Simulation summary

When the gas-phase dissociation MnCp(CO)(PH3) → MnCp(PH3) + CO is calculated with r2SCAN-D4//ωB97X-D3(BJ) (remark: not checked against measurements; a ground state's spin is unsure), the energy required to break the bond at T = 0 K is 1.79 eV. We ran ωB97M-V//ωB97X-D3(BJ) on the gas-phase dissociation P(SiMe3)Cl2 → PCl2 + SiMe3 (remark: not checked against measurements) and found that its energy required to break the bond at T = 0 K is 2.98 eV. We ran ωB97M-V//ωB97X-D3(BJ) on the gas-phase dissociation CoCp(CO)(NCMe) → CoCp(NCMe) + CO (NCMe: acetonitrile) (remark: not checked against measurements; the double hybrid and the other functionals disagree; a ground state's spin is unsure) and found that its energy required to break the bond at T = 0 K is 0.74 eV. When the gas-phase dissociation Ti(vinyl)(NMe2)3 → Ti(vinyl)(NMe2)2 + NMe2 is calculated with ωB97M-V//ωB97X-D3(BJ) (remark: not checked against measurements), the energy required to break the bond at T = 0 K is 3.30 eV. We ran B2GP-PLYP-D3(BJ)//ωB97X-D3(BJ) on the gas-phase dissociation W(CO)4(NMe3) → W(CO)3(NMe3) + CO (remark: not checked against measurements) and found that its energy required to break the bond at T = 0 K is 1.89 eV. When the gas-phase dissociation MnCp(CO)2(PF3) → Mn(CO)2(PF3) + Cp is calculated with PBE0-D3(BJ)//ωB97X-D3(BJ) (remark: not checked against measurements; the double hybrid and the other functionals disagree), the energy required to break the bond at T = 0 K is 4.50 eV. We ran B2GP-PLYP-D3(BJ)//ωB97X-D3(BJ) on the gas-phase dissociation Hf(NMe2)3(OAc) → Hf(NMe2)2(OAc) + NMe2 (remark: not checked against measurements) and found that its energy required to break the bond at T = 0 K is 4.27 eV. When the gas-phase dissociation Sn(OH)(iPr-amd) → Sn(OH) + iPr-amd (iPr-amd: N,N'-diisopropylacetamidinato) is calculated with r2SCAN-D4//ωB97X-D3(BJ) (remark: not checked against measurements), the energy required to break the bond at T = 0 K is 3.45 eV. We ran CCSD(T)//ωB97X-D3(BJ) on the gas-phase dissociation SiPhF3 → SiF3 + Ph (remark: not checked against measurements) and found that its energy required to break the bond at T = 0 K is 4.74 eV. We ran PBE0-D3(BJ)//ωB97X-D3(BJ) on the gas-phase dissociation Zr(NMe2)3(OSiH3) → Zr(NMe2)3 + SiH3O (remark: not checked against measurements) and found that its energy required to break the bond at T = 0 K is 5.67 eV. When the gas-phase dissociation MnCp(CO)2(PF3) → MnCp(CO)2 + PF3 is calculated with ωB97M-V//ωB97X-D3(BJ) (remark: not checked against measurements; the double hybrid and the other functionals disagree; a ground state's spin is unsure), the energy required to break the bond at T = 0 K is 1.83 eV. We ran CCSD(T)//ωB97X-D3(BJ) on the gas-phase dissociation Si(OH)2(OEt)2 → Si(OH)2(OEt) + OEt (remark: not checked against measurements; a structure keeps a stray imaginary mode) and found that its energy required to break the bond at T = 0 K is 5.40 eV. We ran r2SCAN-D4//ωB97X-D3(BJ) on the gas-phase dissociation AsH(NEtMe)2 → AsH(NEtMe) + NEtMe (remark: not checked against measurements) and found that its energy required to break the bond at T = 0 K is 1.98 eV. We ran B2GP-PLYP-D3(BJ)//ωB97X-D3(BJ) on the gas-phase dissociation Cu(Me-amd)2 → Cu(Me-amd) + Me-amd (Me-amd: N,N'-dimethylacetamidinato) (remark: not checked against measurements) and found that its energy required to break the bond at T = 0 K is 2.43 eV. When the gas-phase dissociation BMe2(StBu) → BMe2 + StBu is calculated with CCSD(T)//ωB97X-D3(BJ) (remark: not checked against measurements), the energy required to break the bond at T = 0 K is 4.53 eV. We ran ωB97M-V//ωB97X-D3(BJ) on the gas-phase dissociation Co(acac)(C2H4) → Co(acac) + C2H4 (acac: acetylacetonato) (remark: not checked against measurements) and found that its energy required to break the bond at T = 0 K is 1.59 eV.